Simulation summary

PBEsol gives As1 S2 Se1 Tl3 [No. 8] (remark: doubtful: it includes the strain energy of another functional's geometry) a mixing enthalpy with respect to R3m Tl₃AsS₃ and R3m Tl₃AsSe₃ of 1.744 meV per atom.